{"formula": "[WO3(H2SiO4)(H2O)]²⁻(aq)", "case": "octahedral, singlet, ligand bound by 2 O, protonated at O ×2; ligand, in any protonation state: silicate", "xc": "B3LYP-D4/C-PCM with 12 explicit outer waters", "mean bond length from W to the ligand's O [Å]": 2.178, "mean bond length from W to oxo [Å]": 1.776, "mean bond length from W to water [Å]": 2.439, "number of hydrogen bonds donated to the outer waters": 2, "number of hydrogen bonds accepted from the outer waters": 10}